[LC-ωPBE-D3(BJ)/SMD//B3LYP-D4] attack by H2O2, with retention of its O–O bond, that ruptures the Sn–O bond of a Sn(OH)2F-OSn(OH)3 cluster representing SnO2 in aqueous medium, pathway with the entering group first bound to the metal, at 1 M etchant with 3 more explicit waters (remark: this method missed its lab check; the metal has fewer neighbors than in many solids, so may react far more easily than its film; the metal may hold too few waters; ωB97M-V's barriers on metals are below measured ones; forms with a further bridge, which can be much lower, were left out): Gibbs free energy of activation ΔG‡ at 25 °C for the greatest climb from the reactants or any previously reached minimum = 48.3 kJ mol⁻¹, base-10 logarithm of the per-bond Eyring rate in s⁻¹ at 25 °C and an etchant concentration of 1 mol L⁻¹ = 4.3